DFT results

We ran r2SCAN-L on AgZn2GaS4 (C2, No. 5) (remark: doubtful: it includes the strain energy of another functional's geometry) and found that its energy relative to the I-42m order is 13.01 meV/atom.

When Ta8Co2AlGa (P422, No. 89) (biaxially strained by -1% in the (001) plane) is calculated with DFT-HSE06, the volume is 16.0 Å³/atom.

We ran DFT-r2SCAN on TiMoGe (Pnma, No. 62) (under 2.5 GPa pressure) and found that its density of states within about 0.4 eV of the Fermi level is 0.493 states/eV per atom.

When TaVMo (Imma, No. 74) ([010]–[001] shear strain: +3.6%) is calculated with DFT-r2SCAN, the density of states within about 0.2 eV of the Fermi level is 0.447 states/eV per atom, the energy relative to the unstrained cell is 5.261 meV/atom and the shear stress is 2.953 GPa.

We ran DFT-r2SCAN on Ti2Mo2Ru (I4/mmm, No. 139) (+2.4% axial strain along [100] at fixed cross-section) and found that its density of states within about 0.2 eV of the Fermi level is 0.495 states/eV per atom, its energy relative to the unstrained cell is 10.17 meV/atom and its uniaxial stress, positive in tension is 9.465 GPa.

We ran DFT-r2SCAN on VFePd4 (Cmmm, No. 65) (remark: doubtful) and found that its transverse speed of sound in a polycrystal is 2.678 km/s and its elastic Debye temperature is 367.4 K.

We ran DFT-r2SCAN on Sc5Co (C2/m, No. 12) (+1% biaxial strain parallel to (001), zero out-of-plane strain) and found that its density of states within about 0.2 eV of the Fermi level is 1.216 states/eV per atom, its energy relative to the unstrained cell is 1.936 meV/atom and its mean in-plane stress, positive in tension is 1.614 GPa.

When Ag2PtF6 (P-3m1, No. 164) is calculated with DFT-PBEsol (remark: without LO-TO splitting), the top optical phonon is 558 cm-1.

We ran MACE-MPA-0 (machine-learned potential) on Hf4AlCN4 (I4mm, No. 107) (remark: without LO-TO splitting) and found that its top optical phonon is 574 cm-1.

We ran rev-vdW-DF2+SOC on HfVBr6 (P-31m, No. 162) (parallel spins) and found that its calculated band gap is 0.15 eV.

When ordered Zr0.25Hf0.75Se2 (R-3m, No. 166) is calculated with N12 (remark: doubtful: it includes the strain energy of another functional's geometry), the energy of formation is -1.24 eV/atom.

We ran DFT-PBEsol on K2Ti4O9 (C2/m, No. 12) (under 16 GPa pressure) and found that its volume is 11.2 Å³/atom.